- LiTl₂InCl₆ [Fm3̄m]: r2SCAN+rVV10 formation enthalpy -1.52 eV atom⁻¹
- beta-B₆O: DFT-r2SCAN formation enthalpy -0.75 eV atom⁻¹
- ordered Hg₀.₂₅Cd₀.₇₅Se [Pmn2₁]: r2SCAN+rVV10 formation enthalpy -0.60 eV atom⁻¹
- Ba₄Bi₅As₂ [P2/m]: r2SCAN+rVV10 formation enthalpy -0.90 eV atom⁻¹
- Tl4Y3PaTe8 [R-3m]: r2SCAN+rVV10 formation enthalpy -1.10 eV atom⁻¹
- Hf₆ZnIn [P4/mmm]: DFT-r2SCAN formation enthalpy -0.12 eV atom⁻¹
- MgSe [R3̄m]: r2SCAN+rVV10 formation enthalpy -1.33 eV atom⁻¹; vs lab value: MgSe (NaCl type (B1), Fm-3m): formation enthalpy -272 kJ/mol (298 K)
- Li2V2Se3S [P3m1]: DFT-r2SCAN formation enthalpy -1.16 eV atom⁻¹
- ScAgGe [P-6m2]: DFT-r2SCAN formation enthalpy -0.48 eV atom⁻¹
- Pd₅SnSe [P4/mmm]: DFT-r2SCAN formation enthalpy -0.36 eV atom⁻¹
- IrPtGe [F4̄3m]: DFT-r2SCAN formation enthalpy -0.29 eV atom⁻¹
- SrCa₂Zn [Pnma]: DFT-r2SCAN formation enthalpy -0.11 eV atom⁻¹